Simulation summary

Q: What does DFT-r2SCAN give for the (10-10) surface of Hf2TiC3 in P-3m1, No. 164 (5.6 Å thick film) (remark: doubtful: it includes the strain energy of another functional's geometry)?
A: The specific surface energy is 4.01 J/m².

Q: What does RPBE give for the (101) surface of Ta2Si (ditantalum silicide) in I4/mcm, No. 140 (9.8 Å thick film) (remark: doubtful: it includes the strain energy of another functional's geometry)?
A: The specific surface energy is 2.43 J/m².

Q: What does DFT-PBEsol give for the (100) surface of loellingite iron diarsenide (13.1 Å thick film) (remark: doubtful)?
A: The specific surface energy is 2.38 J/m².

Task: estimate the PET-MAD-S 1.6 (machine-learned potential) result for the (010) surface of ordered Mg0.25Cd0.5Hg0.25Se in Cm, No. 8 (8.6 Å thick film).
Answer: specific surface energy 0.36 J/m²

Task: estimate the DFT-PBEsol result for the (11-20) surface of AgCrSeTe in R3m (6.5 Å film).
Answer: specific surface energy 0.30 J/m²

Task: estimate the DFT-PBEsol result for the (111) surface of Rb2SbCl6 in Fm-3m, No. 225 (5.8 Å thick film).
Answer: specific surface energy 0.06 J/m²

Q: What does DFT (LDA) give for the (11-20) surface of wurtzite indium monoantimonide in P6_3mc, No. 186 (4.7 Å thick film) (remark: doubtful: it includes the strain energy of another functional's geometry)?
A: The specific surface energy is 0.43 J/m².

Task: estimate the r2SCAN+D3(BJ) result for the (010) surface of Zn2SiO4 (zinc orthosilicate) in Pbam, No. 55 (9.4 Å thick film).
Answer: specific surface energy 1.40 J/m²

Q: What does r2SCAN+D4 give for the (100) surface of alpha-cadmium(II) sulfate in Pmn2_1, No. 31 (6.6 Å thick film) (remark: doubtful: it includes the strain energy of another functional's geometry)?
A: The specific surface energy is 0.57 J/m².

Task: estimate the Stillinger-Weber (force field) result for the (11-20) surface of ordered ZnS0.5Se0.5 in R3m, No. 160 (7.8 Å thick film).
Answer: specific surface energy 1.04 J/m²

Task: estimate the r2SCAN+D3(BJ) result for the (100) surface of GaAl2NAs2 in Imm2, No. 44 (5.7 Å thick film) (remark: doubtful: it includes the strain energy of another functional's geometry).
Answer: specific surface energy 0.98 J/m²

Q: What does PET-OMat-S (machine-learned potential) give for the (001) surface of LiAg2 in P2/m, No. 10 (13.5 Å thick film)?
A: The specific surface energy is 0.68 J/m².

Task: estimate the PBE+D4 result for the (110) surface of CsCl (caesium chloride) in Pm-3m, No. 221 (11.2 Å thick film).
Answer: specific surface energy 0.23 J/m²

Q: What does DFT-PBE give for the (100) surface of ordered Ta0.5Nb0.5Sb in Imm2, No. 44 (7.3 Å thick film) (remark: doubtful: it includes the strain energy of another functional's geometry)?
A: The specific surface energy is 1.64 J/m².

Task: estimate the BLYP result for the (001) surface of TiNiGe in Pnma, No. 62 (3.5 Å thick film) (remark: doubtful: it includes the strain energy of another functional's geometry).
Answer: specific surface energy 1.33 J/m²

Q: What does revPBE+D3(BJ) give for the (110) surface of SnSiO4 in C2221 (15.8 Å film) (remark: doubtful: it includes the strain energy of another functional's geometry)?
A: The specific surface energy is 0.64 J/m².

Task: estimate the DFT (LDA) result for the (111) surface of fcc gold (7.0 Å thick film).
Answer: specific surface energy 1.16 J/m²
When Au (Fm-3m) is measured, the mean surface energy is 1.4 J/m² (solid-vapor).

Task: estimate the PET-OMat-S (machine-learned potential) result for the (11-20) surface of NiAl3 (nickel trialuminide) in R-3m, No. 166 (8.5 Å thick film).
Answer: specific surface energy 1.22 J/m²

Q: What does SevenNet-l3i5 (machine-learned potential) give for the (110) surface of TiNbSi4 in F222, No. 22 (4.1 Å thick film)?
A: The specific surface energy is 1.57 J/m².

Task: estimate the PBE+D3(BJ) result for the (100) surface of ordered In0.6Ga0.4As0.8Sb0.2 in Imm2, No. 44 (8.5 Å thick film) (remark: doubtful: it includes the strain energy of another functional's geometry).
Answer: specific surface energy 0.64 J/m²

Q: What does DFT-r2SCAN give for the (111) surface of Cu in Fm-3m (16.8 Å film) (remark: doubtful: it includes the strain energy of another functional's geometry)?
A: The specific surface energy is 1.49 J/m².
In experiments on Cu (Fm-3m), the mean surface energy is 1.7 J/m² (solid-vapor).

Q: What does DFT (LDA) give for the (11-20) surface of Zn4S3Se in P3m1 (9.5 Å film)?
A: The specific surface energy is 0.54 J/m².

Q: What does r2SCAN+D4+SOC give for the (001) surface of SrCaSi in Pnma, No. 62 (9.1 Å thick film) (remark: doubtful: it includes the strain energy of another functional's geometry)?
A: The specific surface energy is 0.71 J/m².

Q: What does SevenNet-l3i5+D3(BJ) (machine-learned potential) give for the (010) surface of GaAl2P3 in Cc, No. 9 (11.7 Å thick film)?
A: The specific surface energy is 1.08 J/m².

Task: estimate the DFT-PBEsol result for the (100) surface of Co2HfSi2 in I4/mmm, No. 139 (5.5 Å thick film).
Answer: specific surface energy 2.85 J/m²

Q: What does PET-MAD-S 1.6 (machine-learned potential) give for the (11-20) surface of 211 MAX phase Zr2AlC (6.6 Å thick film)?
A: The specific surface energy is 2.06 J/m².

Task: estimate the DFT-PBE result for the (100) surface of ordered In0.4Ga0.6As in C2, No. 5 (13.8 Å thick film) (remark: doubtful: it includes the strain energy of another functional's geometry).
Answer: specific surface energy 0.66 J/m²

Q: What does SevenNet-l3i5 (machine-learned potential) give for the (100) surface of ordered Hf0.5Zr0.5O2 in Pmmn, No. 59 (3.6 Å thick film)?
A: The specific surface energy is 0.81 J/m².

Task: estimate the DFT-PBEsol result for the (10-10) surface of Cd3Se2Te in P63mc (11.4 Å film).
Answer: specific surface energy 0.25 J/m²

Q: What does DFT (LDA) give for the (110) surface of ordered Sc0.5In0.5N in P4/mmm, No. 123 (6.8 Å thick film) (remark: doubtful: it includes the strain energy of another functional's geometry)?
A: The specific surface energy is 1.23 J/m².

Q: What does DFT-r2SCAN give for the (001) surface of TaMoO4 in P2_1/c, No. 14 (5.0 Å thick film) (remark: doubtful: it includes the strain energy of another functional's geometry)?
A: The specific surface energy is 1.45 J/m².

Task: estimate the DFT-r2SCAN result for the (100) surface of TaRuN in P4/nmm (4.5 Å film) (remark: doubtful: it includes the strain energy of another functional's geometry).
Answer: specific surface energy 2.95 J/m²